At the ωB97M-V//ωB97X-D3(BJ) level, the F⁻ + S channel in DEA to gaseous SF (remark: not checked against measurements) shows a thermochemical threshold energy at 0 K of 0.41 eV.

According to B2GP-PLYP-D3(BJ)//ωB97X-D3(BJ), the gas-phase ion-pair formation e⁻ + AlMe(iPr) → Al(iPr)⁺ + CH3⁻ + e⁻ (remark: not checked against measurements) has a thermochemical threshold energy at 0 K of 9.04 eV.

At the PBE0-D3(BJ)//ωB97X-D3(BJ) level, the gas-phase dissociative electron attachment e⁻ + Si(nPr)Cl → Si(nPr)⁻ + Cl (remark: not checked against measurements) shows a thermochemical threshold energy at 0 K of 3.52 eV.

At the B2GP-PLYP-D3(BJ)//ωB97X-D3(BJ) level, SeF₄⁻ formation by electron attachment to gas-phase SeF₅ with loss of a neutral fluorine atom (remark: not checked against measurements) shows a thermochemical threshold energy at 0 K of -1.19 eV.

According to B2GP-PLYP-D3(BJ)//ωB97X-D3(BJ), the F⁻ + SiCl₂⁺ ion-pair channel of gas-phase SiFCl₂ under electron impact (remark: not checked against measurements) has a thermochemical threshold energy at 0 K of 10.79 eV.

According to CCSD(T)//ωB97X-D3(BJ), the gas-phase dissociative electron attachment e⁻ + AlMe3 → AlMe2 + CH3⁻ (remark: not checked against measurements) has a thermochemical threshold energy at 0 K of 3.49 eV.

According to PBE0-D3(BJ)//ωB97X-D3(BJ), gas-phase negative ion formation via e⁻ + SO₃ → SO₂ + O⁻ (remark: not checked against measurements) has a thermochemical threshold energy at 0 K of 2.19 eV.

At the PBE0-D3(BJ)//ωB97X-D3(BJ) level, the gas-phase dissociative electron attachment e⁻ + SiH2(NCMe) → SiH2⁻ + MeCN (NCMe: acetonitrile) (remark: not checked against measurements) shows a thermochemical threshold energy at 0 K of -0.16 eV.

According to PBE0-D3(BJ)//ωB97X-D3(BJ), the gas-phase electron-impact dissociative ionization e + IrClBr₃ → IrBr₃⁺ + Cl + 2e (remark: not checked against measurements; a ground state's spin is unsure) has a thermochemical threshold energy at 0 K of 11.33 eV.

According to PBE0-D3(BJ)//ωB97X-D3(BJ), the gas-phase dissociative electron attachment e⁻ + GaMe2(NCO) → GaMe2⁻ + NCO (remark: not checked against measurements) has a thermochemical threshold energy at 0 K of 3.74 eV.

At the B2GP-PLYP-D3(BJ)//ωB97X-D3(BJ) level, the gas-phase dissociative ionization e⁻ + Fe(C2Me2)(CO)3 → Fe(C2Me2)(CO)2⁺ + CO + 2 e⁻ (C2Me2: 2-butyne) (remark: not checked against measurements) shows a thermochemical threshold energy at 0 K of 9.52 eV.

At the B2GP-PLYP-D3(BJ)//ωB97X-D3(BJ) level, the S⁻ + ReS⁺ ion-pair channel of gas-phase ReS₂ under electron impact (remark: not checked against measurements; spin-contaminated) shows a thermochemical threshold energy at 0 K of 11.40 eV.

According to B2GP-PLYP-D3(BJ)//ωB97X-D3(BJ), the gas-phase ion-pair formation e⁻ + MgCl(OSiMe3) → Mg(OSiMe3)⁺ (rearranged) + Cl⁻ + e⁻ (remark: not checked against measurements) has a thermochemical threshold energy at 0 K of 8.29 eV.

According to B2GP-PLYP-D3(BJ)//ωB97X-D3(BJ), the electron-impact fragmentation of Ca(OH)₂ gas into the positive ion Ca(OH)⁺ and the negative ion OH⁻ (remark: not checked against measurements) has a thermochemical threshold energy at 0 K of 8.37 eV.

According to r2SCAN-D4//ωB97X-D3(BJ), the gas-phase electron-impact dissociative ionization e + PbCl₃ → PbCl₂⁺ + Cl + 2e (remark: not checked against measurements) has a thermochemical threshold energy at 0 K of 11.11 eV.

At the CCSD(T)//ωB97X-D3(BJ) level, HfCl₂⁻ formation through loss of neutral NH₂ in DEA to gaseous HfCl₂(NH₂) (remark: not checked against measurements) shows a thermochemical threshold energy at 0 K of 3.13 eV.

According to B2GP-PLYP-D3(BJ)//ωB97X-D3(BJ), the gas-phase dissociative electron attachment e⁻ + ZnMe(vinyl) → Zn(vinyl) + CH3⁻ (remark: not checked against measurements) has a thermochemical threshold energy at 0 K of 3.17 eV.

At the r2SCAN-D4//ωB97X-D3(BJ) level, the gas-phase dissociative ionization e⁻ + SnH3Ph → SnH2Ph⁺ + H + 2 e⁻ (remark: not checked against measurements) shows a thermochemical threshold energy at 0 K of 9.86 eV.

At the B2GP-PLYP-D3(BJ)//ωB97X-D3(BJ) level, the gas-phase dissociative ionization e⁻ + TiCl(OMe)3 → Ti(OMe)3⁺ + Cl + 2 e⁻ (remark: not checked against measurements) shows a thermochemical threshold energy at 0 K of 10.84 eV.

At the r2SCAN-D4//ωB97X-D3(BJ) level, ZrCl₃⁻ formation by electron attachment to gas-phase ZrHCl₃ with loss of a neutral hydrogen atom (remark: not checked against measurements; a ground state's spin is unsure) shows a thermochemical threshold energy at 0 K of 1.57 eV.

According to B2GP-PLYP-D3(BJ)//ωB97X-D3(BJ), the gas-phase dissociative electron attachment e⁻ + InMe2(SiCl3) → InMe2 + SiCl3⁻ (remark: not checked against measurements) has a thermochemical threshold energy at 0 K of -0.01 eV.

According to CCSD(T)//ωB97X-D3(BJ), gas-phase negative ion formation via e⁻ + WO₂I → WOI + O⁻ (remark: not checked against measurements; some of this molecule's thresholds have a large triples correction) has a thermochemical threshold energy at 0 K of 5.72 eV.

According to ωB97M-V//ωB97X-D3(BJ), the gas-phase dissociative ionization e⁻ + CFClBr → CFCl⁺ + Br + 2 e⁻ (remark: not checked against measurements) has a thermochemical threshold energy at 0 K of 11.86 eV.

At the PBE0-D3(BJ)//ωB97X-D3(BJ) level, Ru(PH₃)⁻ formation through loss of neutral CO in DEA to gaseous Ru(CO)(PH₃) (remark: not checked against measurements; a ground state's spin is unsure) shows a thermochemical threshold energy at 0 K of 1.70 eV.

At the ωB97M-V//ωB97X-D3(BJ) level, the gas-phase dissociative ionization e⁻ + IrCp(NCMe) → Ir(NCMe) + Cp⁺ + 2 e⁻ (NCMe: acetonitrile) (remark: not checked against measurements) shows a thermochemical threshold energy at 0 K of 11.76 eV.

According to B2GP-PLYP-D3(BJ)//ωB97X-D3(BJ), the gas-phase dissociative ionization e⁻ + RhCp(C2H4)(CO) → Rh(C2H4)(CO) + Cp⁺ + 2 e⁻ (remark: not checked against measurements) has a thermochemical threshold energy at 0 K of 12.16 eV.

According to ωB97M-V//ωB97X-D3(BJ), InF₂⁻ formation by electron attachment to gas-phase InF₃ with loss of a neutral fluorine atom (remark: not checked against measurements) has a thermochemical threshold energy at 0 K of 1.19 eV.

According to PBE0-D3(BJ)//ωB97X-D3(BJ), the gas-phase electron-impact ion-pair formation e⁻ + (LiF)2 → LiF⁺ + LiF⁻ + e⁻ (remark: not checked against measurements) has a thermochemical threshold energy at 0 K of 13.01 eV.

According to PBE0-D3(BJ)//ωB97X-D3(BJ), the gas-phase ion-pair formation e⁻ + MoCpCl(CO)2 → MoCpCl(CO)⁻ + CO⁺ + e⁻ (remark: not checked against measurements; a ground state's spin is unsure) has a thermochemical threshold energy at 0 K of 14.12 eV.

At the CCSD(T)//ωB97X-D3(BJ) level, the gas-phase dissociative electron attachment e⁻ + MoCl2(NCMe) → MoCl(NCMe) + Cl⁻ (NCMe: acetonitrile) (remark: not checked against measurements; some of this molecule's thresholds have a large triples correction; a ground state's spin is unsure) shows a thermochemical threshold energy at 0 K of 0.70 eV.

According to r2SCAN-D4//ωB97X-D3(BJ), the gas-phase dissociative electron attachment e⁻ + AlCp → Al⁻ + Cp (remark: not checked against measurements) has a thermochemical threshold energy at 0 K of 3.31 eV.

According to CCSD(T)//ωB97X-D3(BJ), the gas-phase dissociative ionization e⁻ + Ti(NH2)2(NMe2) → Ti(NH2)2 + NMe2⁺ + 2 e⁻ (remark: not checked against measurements; a ground state's spin is unsure; the ion is taken intact, though it has a lower isomer) has a thermochemical threshold energy at 0 K of 12.80 eV.